Calculated properties

Calculations on the initial uptake of MoCl5 after the inhibitor aniline (100 Pa; a full layer wherever it stays) on bare Mo(110) versus amorphous SiO2 with 4.1 Si-CH3 per nm² (precursor at 10 Pa) with transition-state theory on r2SCAN+rVV10 (no better than guessing on published processes) (remark: this method missed its lab check on sticking probabilities; first steps on ideal surfaces, not a film's selectivity; one patch of a glass that a learned potential made; the limits are for a further step that takes 1 s or no time; the slab may have a lower form; this approach missed its lab check on selectivity; uptake on methylated SiO2 is rough) yield a lower limit of log10 of the uptake rate on Mo(110) over that on methylated SiO2 (250 °C) of 18.3, a lower limit of log10 of the uptake rate on Mo(110) over that on methylated SiO2 (400 °C) of 13.6, a lower limit of log10 of the uptake rate on Mo(110) over that on methylated SiO2 (550 °C) of 11.2, a upper limit of log10 of the uptake rate on Mo(110) over that on methylated SiO2 (250 °C) of 21.9, a upper limit of log10 of the uptake rate on Mo(110) over that on methylated SiO2 (400 °C) of 18.2 and a upper limit of log10 of the uptake rate on Mo(110) over that on methylated SiO2 (550 °C) of 15.8.

Calculations on the 180° domain wall on (10-10) in wurtzite Al0.917Gd0.083N (the zigzag inversion boundary IDB*, one random arrangement of 216 sites) with r2SCAN on r2SCAN+rVV10 geometries (remark: not checked against measurements) yield a wall energy of 179 mJ/m² and a mean barrier for the wall to move one step, held flat of 539 mJ/m².

With RPBE on rescaled rev-vdW-DF2 geometries, we obtain for Ag in place of one Al atom 4.9 Å below the Al/Sc-terminated Al3Sc(111) surface (remark: the same calculation in rev-vdW-DF2 missed its lab check on pure metals) a substitution energy (Ag taken from solid Ag, Al returned to solid Al) of 0.32 eV.

Calculations on the aqueous cleavage of the Si-N bond of Si(NH2)2F-NHSiH3 (a cluster model of silicon nitride) by water (helped by acetic acid) (3 further explicit waters, etchant at 1 mol/L, associative path) with ωB97M-V/SMD//B3LYP-D4 (remark: this method missed its lab check; in ωB97M-V/SMD it lies below a neighboring minimum, so is no barrier from that side) yield a Gibbs energy of the second transition state relative to the separated reactants (H transfer, 25 °C) of -4.4 kJ/mol.

Calculations on a silicon–oxygen divacancy (Va(Si)–Va(O)) in disilicon dinitride oxide (Cmc2₁, No. 36) (charge -1, spin 1/2, about C1 symmetry, nucleus: Si with 1 O at 1.64 Å and 3 N at 1.69 to 1.76 Å, 1.69 Å from the atom with the most spin) with PBEsol on HSE06 geometries yield a net spin on the atom (in its Voronoi cell) of 0.007 electrons.

With transition-state theory on r2SCAN+rVV10 (no better than guessing on published processes), we obtain for the initial uptake of bis(cyclopentadienyl)dihydridomolybdenum with no inhibitor on bare W(110) versus amorphous Si3N4 with 4.3 NH2 and 4.3 NH per nm² (precursor at 10 Pa) (remark: this method missed its lab check on sticking probabilities; first steps on ideal surfaces, not a film's selectivity; one patch of a glass that a learned potential made; the slab has a lower form; this approach missed its lab check on selectivity; uptake on W(110) may be too high) a log10 of the uptake rate on W(110) over that on Si3N4 (150 °C) of 21.8, a log10 of the uptake rate on W(110) over that on Si3N4 (250 °C) of 18.7 and a log10 of the uptake rate on W(110) over that on Si3N4 (350 °C) of 16.6.

With optB88-vdW//rev-vdW-DF2, we obtain for the reaction MoCp(CO)* → Mo(Cp)* + CO* on Mo(111) (remark: this method puts whole depositions too far uphill) a reaction energy (each species adsorbed separately) of -0.52 eV.

With PBEsol, we obtain for the band of the rock of SiH3 bonded to Ge (2 modes per cell) at the reacting site after the step SiH4(g) → SiH3* + H* (at neighbouring atoms of two dimers in one row (bare Ge and bare Ge)) on silicon (001) (clean, 2x1 reconstruction) (2.4 nm² cell) (remark: the product may have lower forms) a harmonic wavenumber (intensity-weighted mean) of 480 cm-1.